tantalum titanium carbide TaTiC<sub>2</sub> [#166] by LAK (remark: doubtful: it includes the strain energy of another functional's geometry) => ΔE<sub>f</sub> -0.86 eV per atom
intermetallic LiRuAl<sub>2</sub> [#225] by DFT (r2SCAN) => D(E) averaged from about 0.2 eV below to about 0.2 eV above E<sub>F</sub> 0.364 states/eV per atom, average band velocity magnitude at E<sub>F</sub> 7.694 10⁵ m/s
AlGa<sub>2</sub>PSb<sub>2</sub> [#119] by PBE+D4 => ΔE<sub>f</sub> -0.14 eV per atom
CSi<sub>3</sub> [#115] by PET-OMat-S (machine-learned potential) => volume per atom 14.9 Å³/atom